Simulation summary

Crystal, Case, Theory, Remark, log₁₀ of the uptake-rate ratio of TiN(100) to HfO2 at 250 °C
bare TiN(100) surface versus an amorphous HfO2 surface with 6.7 OH per nm², "initial uptake of MoO2Cl2 after the inhibitor butanal (100 Pa; a layer with a one-molecule gap in each cell wherever it stays), precursor pressure of 10 Pa", transition-state theory on r2SCAN+rVV10 (no better than guessing on published processes), "this method missed its lab check on sticking probabilities; first steps on ideal surfaces, not a film's selectivity; one patch of a glass that a learned potential made; this approach missed its lab check on selectivity; uptake on HfO2 is rough", 0.0